Computed values

Task: estimate the r2SCAN+rVV10 result for a free-standing (10-10) film of 13 cation layers cut from α (corundum, R-3c) Al2O3 (indexed on a 4.8 × 4.8 × 13.0 Å cell, bare) (remark: not checked against measurements).
Answer: average bond length in cation layer 1 from the surface (averaged over both surfaces) 1.806 Å, average bond length in cation layer 2 from the surface (averaged over both surfaces) 1.876 Å, average bond length in cation layer 3 from the surface (averaged over both surfaces) 1.890 Å, average bond length in cation layer 4 from the surface (averaged over both surfaces) 1.897 Å, average bond length in cation layer 5 from the surface (averaged over both surfaces) 1.901 Å and average bond length in cation layer 6 from the surface (averaged over both surfaces) 1.900 Å

Q: What does r2SCAN+rVV10 give for a free-standing (112) film of 8 cation layers cut from tetragonal (P42/nmc) ZrO2 (indexed on a 3.6 × 3.6 × 5.2 Å cell, with 1 × (O replaced by 2 Cl) on each face per 37 Å² cell) (remark: not checked against measurements; it may have no barrier to the lower form; only metastable)?
A: The average bond length in cation layer 1 from the surface (averaged over both surfaces) is 2.177 Å, the average bond length in cation layer 2 from the surface (averaged over both surfaces) is 2.133 Å, the average bond length in cation layer 3 from the surface (averaged over both surfaces) is 2.159 Å and the average bond length in cation layer 4 from the surface (averaged over both surfaces) is 2.149 Å.

Q: What does r2SCAN+rVV10 give for a free-standing (101) film of 8 cation layers cut from polar orthorhombic (Pca21) Hf0.5Zr0.5O2 (polar axis c, Hf and Zr in alternate planes, at -3% biaxial strain, bare, faces named by its polarization as cut) (remark: not checked against measurements; the film left that phase as it relaxed, and what it became depends on the search)?
A: The ⟨d_bond⟩ in cation layer 1 from the P+ face is 2.077 Å, the ⟨d_bond⟩ in cation layer 2 from the P+ face is 2.103 Å, the ⟨d_bond⟩ in cation layer 3 from the P+ face is 2.122 Å, the ⟨d_bond⟩ in cation layer 4 from the P+ face is 2.112 Å, the ⟨d_bond⟩ in cation layer 5 from the P+ face is 2.108 Å and the ⟨d_bond⟩ in cation layer 6 from the P+ face is 2.112 Å.

Q: What does r2SCAN+rVV10 give for a substrate-free HfO2 film with a thickness of 8 cation layers, cut parallel to the (011) plane of the polar Pca21 crystal (polar axis c, with 1 × (O replaced by 2 F) on each face per 37 Å² cell) (remark: not checked against measurements; it may have no barrier to the lower form; only metastable)?
A: The ⟨d_bond⟩ in cation layer 1 from the P+ face is 2.068 Å, the ⟨d_bond⟩ in cation layer 2 from the P+ face is 2.130 Å, the ⟨d_bond⟩ in cation layer 3 from the P+ face is 2.111 Å, the ⟨d_bond⟩ in cation layer 4 from the P+ face is 2.116 Å, the ⟨d_bond⟩ in cation layer 5 from the P+ face is 2.114 Å and the ⟨d_bond⟩ in cation layer 6 from the P+ face is 2.112 Å.

Task: estimate the r2SCAN+rVV10 result for a substrate-free GeO2 film (tetragonal rutile, P42/mnm) with (110) orientation and 4 layers of cations (2×1 cell, with 2 × (O replaced by NH) on each face per 36 Å² cell) (remark: not checked against measurements).
Answer: average bond length in cation layer 1 from the surface (averaged over both surfaces) 1.892 Å and average bond length in cation layer 2 from the surface (averaged over both surfaces) 1.887 Å

Task: estimate the r2SCAN+rVV10 result for a free-standing (10-10) film of 6 cation layers cut from wurtzite (P63mc) AlN (2×1 cell, with 2 HCl taken up on each face per 31 Å² cell) (remark: not checked against measurements).
Answer: average bond length in cation layer 1 from the surface (averaged over both surfaces) 1.920 Å, average bond length in cation layer 2 from the surface (averaged over both surfaces) 1.888 Å and average bond length in cation layer 3 from the surface (averaged over both surfaces) 1.888 Å